First-principles data

reaction of aqueous OH⁻ and N(CH₃)₄⁺ with Si(SiH₃)(OH)₂-H that breaks its Si-H bond (a cluster representing silicon), 3 further explicit waters, etchant at 1 mol/L, its parts already together, associative path
functional: LC-ωPBE-D3(BJ)/SMD//B3LYP-D4
remark: this method missed its lab check
G_rel of the reactant complex (RC) at 25 °C, with the infinitely separated reactants set to zero: -10.6 kJ mol⁻¹
ΔG(separated reactants → intermediate adduct) at 25 °C: 12.4 kJ mol⁻¹
Gibbs free energy of TS2 (Si–H bond cleavage with H transfer) relative to the separated reactants at 25 °C: 34.4 kJ mol⁻¹
ΔG(separated reactants → product complex) at 25 °C: -102.7 kJ mol⁻¹

cluster-model (Si10, H-capped, (100)-like) edge SiH(OH)-Si bond under oxidation by peracetic acid (PAA) with HF in aqueous solution, 3 further explicit waters, etchant at 1 mol/L, its parts already together, multistep oxidation
functional: r2SCAN-D4/SMD//B3LYP-D4
remark: this method missed its lab check
G_rel of the reactant complex (RC) at 25 °C, with the infinitely separated reactants set to zero: 19.1 kJ mol⁻¹
relative Gibbs energy of TS1 (Si-O bond forming and H transfer, 25 °C, separated reactants taken as zero): 60.4 kJ mol⁻¹
ΔG(separated reactants → intermediate adduct) at 25 °C: 53.8 kJ mol⁻¹
Gibbs free energy of TS2 (Si–O bond formation, Si–Si and O–O bond cleavage) relative to the separated reactants at 25 °C: 42.7 kJ mol⁻¹
ΔG(separated reactants → product complex) at 25 °C: -477.0 kJ mol⁻¹

aqueous reaction of HF with the Si model cluster SiH₃-SiH₃ that cleaves its Si–Si bond, 2 further explicit waters, etchant at 1 mol/L, associative path
functional: ωB97M-V/SMD//B3LYP-D4
remark: this method missed its lab check
G_rel of the reactant complex (RC) at 25 °C, with the infinitely separated reactants set to zero: 29.1 kJ mol⁻¹
ΔG_TS1 vs. isolated reactants (Si–F bond making plus 2 H transfers, T = 25 °C): 114.3 kJ mol⁻¹
ΔG(separated reactants → intermediate adduct) at 25 °C: 109.1 kJ mol⁻¹
free energy of the second transition state (Si–Si bond breaking with hydrogen transfer) with respect to the isolated reactants at 25 °C: 114.6 kJ mol⁻¹
ΔG(separated reactants → product complex) at 25 °C: -67.8 kJ mol⁻¹

the aqueous cleavage of the Si-O bond of Si(OH)2F-OH by HF with HCl, 3 further explicit waters, etchant at 1 mol/L, its parts already together, associative path
functional: DLPNO-CCSD(T)/CBS//B3LYP-D4 plus ωB97M-V/SMD solvation
remark: this method missed its lab check
G_rel of the reactant complex (RC) at 25 °C, with the infinitely separated reactants set to zero: 16.1 kJ mol⁻¹
relative Gibbs energy of TS1 (Si-F bond forming and H transfer, 25 °C, separated reactants taken as zero): 47.6 kJ mol⁻¹
free-energy difference at 25 °C (first intermediate, an adduct, minus separated reactants): 22.5 kJ mol⁻¹
ΔG of the second intermediate vs. separated reactants (adduct, 25 °C): 5.5 kJ mol⁻¹
Gibbs free energy of TS3 (Si-O bond cleavage) relative to the separated reactants at 25 °C: 11.7 kJ mol⁻¹
ΔG(separated reactants → product complex) at 25 °C: -13.4 kJ mol⁻¹

the aqueous cleavage of the Si-N bond of Si(NHSiH3)2(OH)-NHSiH3 (a cluster model of silicon nitride) by H2O2 (keeping its O-O bond), 3 further explicit waters, etchant at 1 mol/L, associative path
functional: PBE0-D3(BJ)/SMD//B3LYP-D4
remark: this method missed its lab check
G_rel of the reactant complex (RC) at 25 °C, with the infinitely separated reactants set to zero: 16.2 kJ mol⁻¹
Gibbs free energy of the first transition state (Si-O bond formation) relative to the separated reactants at 25 °C: 92.8 kJ mol⁻¹
ΔG(separated reactants → intermediate adduct) at 25 °C: 42.6 kJ mol⁻¹
Gibbs free energy change ΔG on going from the separated reactants to the second TS (Si–N scission) at 25 °C: 45.9 kJ mol⁻¹
ΔG(separated reactants → product complex) at 25 °C: 3.7 kJ mol⁻¹

the aqueous cleavage of the Si-Si bond of SiH2(OH)-SiH3 (a cluster model of silicon) by water (helped by H3PO4), 3 further explicit waters, etchant at 1 mol/L, direct path with no adduct
functional: ωB97M-V/C-PCM//B3LYP-D4
remark: this method missed its lab check
G_rel of the reactant complex (RC) at 25 °C, with the infinitely separated reactants set to zero: 17.9 kJ mol⁻¹
relative free energy of the TS (Si-O formation, Si-Si cleavage and 3 H transfers, separated reactants = 0, 25 °C): 118.5 kJ mol⁻¹
ΔG(separated reactants → product complex) at 25 °C: -83.7 kJ mol⁻¹

the aqueous cleavage of the Si-C bond of SiF3-CH2F (a cluster model of a low-k film, as made or after a plasma) by water, 3 further explicit waters, in pure water, associative path
functional: ωB97M-V/C-PCM//B3LYP-D4
remark: this method missed its lab check
G_rel of the reactant complex (RC) at 25 °C, with the infinitely separated reactants set to zero: 35.3 kJ mol⁻¹
relative Gibbs energy of TS1 (Si-O bond forming and H transfer, 25 °C, separated reactants taken as zero): 39.0 kJ mol⁻¹
ΔG(separated reactants → intermediate adduct) at 25 °C: 16.2 kJ mol⁻¹
Gibbs energy at 25 °C of the second transition state, where the Si–C bond is cleaved and hydrogen is transferred, referenced to infinitely separated reactants: 139.0 kJ mol⁻¹
ΔG(separated reactants → product complex) at 25 °C: -92.5 kJ mol⁻¹

Si-Ge oxidation reaction of SiF₃-Ge(GeH₃)₃ (a molecular model of SiGe) with aqueous peroxyacetic acid, 3 further explicit waters, etchant at 1 mol/L, multistep oxidation
functional: ωB97M-V/SMD//B3LYP-D4
remark: this method missed its lab check
G_rel of the reactant complex (RC) at 25 °C, with the infinitely separated reactants set to zero: 24.9 kJ mol⁻¹
relative Gibbs energy of TS1 (Si-O bond forming and H transfer, 25 °C, separated reactants taken as zero): 37.2 kJ mol⁻¹
free-energy difference at 25 °C (first intermediate, an adduct, minus separated reactants): 26.7 kJ mol⁻¹
Gibbs free energy change ΔG on going from the separated reactants to the second TS (Si–O bond formation) at 25 °C: 53.5 kJ mol⁻¹
ΔG of the second intermediate vs. separated reactants (adduct, 25 °C): 23.4 kJ mol⁻¹
Gibbs energy of the third transition state relative to the separated reactants (Ge-O forms, Si-Ge breaks and O-O breaks, 25 °C): 44.4 kJ/mol